First-principles data

compound; symmetry; case; theory; remark; result
Al₇BN₈; Cm; substitutional C impurity at the N site, ordered alloy, 2a site coordinated by 1 B and 3 Al at an average distance of 1.83 Å, under the growth conditions most favorable for this defect, Δμ_C = 0 eV and Δμ_N = -2.59 eV relative to the elemental phases; r²SCAN with HSE06 band edges; "the host itself is unstable; the chemical potentials are unsure; an unsure finite-size correction; not checked against measurements"; defect formation energy of the +3 charge state for E_F at the valence band edge -1.20 eV
clean (110) facet of W; -; "bis(cyclopentadienyl)dimethylhafnium adsorbed on a full inhibitor layer of bis(dimethylamino)dimethylsilane (bound by SiMe2(NMe2)2 → SiC4H12N* + C2H6N*; 1.3 per nm²), less one molecule per cell,, surface cell area 1.48 nm²"; transition-state theory on r²SCAN+rVV10; "not checked against measurements; with estimated vibrations"; "activation energy of non-dissociative desorption at 250 °C (Arrhenius) 2.07 eV; log10 of the desorption prefactor of the molecularly adsorbed species in s⁻¹ at 250 °C 20.3; base-10 logarithm of the rate constant for desorption of the intact molecule in s⁻¹ at 150 °C -4.3; base-10 logarithm of the rate constant for desorption of the intact molecule in s⁻¹ at 250 °C 0.4; base-10 logarithm of the rate constant for desorption of the intact molecule in s⁻¹ at 350 °C 3.6"